First-principles data

formula & space group & case & functional & lattice thermal conductivity (k$_{L}$) [W m-1 K-1] & lattice thermal conductivity κ$_{l}$ in the absence of isotopic disorder [W m-1 K-1] & lattice thermal conductivity of a polycrystal with 100 nm grains [W m-1 K-1] & thermal diffusivity α (lattice only) [mm²/s] & C$_{V}$ [MJ/(m³ K)] & heat-capacity-weighted anharmonic linewidth-to-frequency ratio in percent \\
\hline
hexagonal CaAgBi intermetallic & No. 186 & calculated at 300 K & r2SCAN+rVV10 & 1.8 & 1.8 & 1.3 & 1.2 & 1.55 & 2.4 \\